Compound & Space group & Case & Method & Remark & Result & experiment \\
\hline
TaNbP2 & P-6m2 & at 3 GPa & PBEsol & - & cell length a 3.344 Å; unit-cell parameter c 6.401 Å; mass per unit volume 8.995 g/cm^3; mean nearest-neighbor separation 2.507 Å; mean P-site bond distance (CN = 6) 2.508 Å & - \\
rhombohedral LaYGeI$_2$ & R3m & (0001) in-plane biaxial strain of +1% & PBE+D3(BJ) & - & cell length a 4.351 Å; unit-cell parameter c 31.50 Å; mass per unit volume 5.345 g/cm^3; mean nearest-neighbor separation 3.067 Å; min. La–1NN distance 3.019 Å; longest La–X distance (X = first-shell neighbor) 3.278 Å & - \\
Mg2GeSiN4 & Pc & +3.6% uniaxial strain along [100] & PBEsol & - & cell length a 5.269 Å; lattice constant b 5.368 Å; unit-cell parameter c 8.335 Å; mass per unit volume 3.726 g/cm^3; mean nearest-neighbor separation 1.855 Å; min. N–1NN distance 1.755 Å & - \\
IrCo & P63/mmc & +1.2% biaxial strain in the (0001) plane & PBE & not the ground state & cell length a 2.700 Å; unit-cell parameter c 8.341 Å; mass per unit volume 15.84 g/cm^3; mean nearest-neighbor separation 2.603 Å; min. Ir–1NN distance 2.603 Å; longest Ir–X distance (X = first-shell neighbor) 2.700 Å & - \\
trigonal GeSi$_2$C$_2$Sn & P3m1 & - & rev-vdW-DF2 & - & cell length a 3.096 Å; unit-cell parameter c 11.09 Å; mass per unit volume 4.899 g/cm^3; mean nearest-neighbor separation 2.053 Å & - \\
orthorhombic titanium tantalum silicide TiTaSi$_4$ & Amm2 & uniaxial [010] strain of +1% & PBEsol & - & cell length a 3.563 Å; lattice constant b 3.563 Å; unit-cell parameter c 13.53 Å; mass per unit volume 6.599 g/cm^3; mean nearest-neighbor separation 2.508 Å; min. Ta–1NN distance 2.614 Å & - \\
orthorhombic HgZn$_3$Se$_2$Te$_2$ & Pmm2 & uniaxial [100] strain of +1% & PBEsol & - & cell length a 4.253 Å; lattice constant b 4.231 Å; unit-cell parameter c 11.90 Å; mass per unit volume 6.283 g/cm^3; mean nearest-neighbor separation 2.542 Å; min. Zn–1NN distance 2.486 Å & - \\
tetragonal gallium antimonide GaSb & I$\bar{4}$m2 & under an applied pressure of 1 GPa & r²SCAN & - & cell length a 5.440 Å; unit-cell parameter c 3.115 Å; mass per unit volume 6.899 g/cm^3; mean nearest-neighbor separation 2.829 Å; min. Ga–1NN distance 2.829 Å; longest Ga–X distance (X = first-shell neighbor) 3.115 Å & GaSb (F-43m) at ambient pressure: density = 5.62 g/cm³ (298 K) \\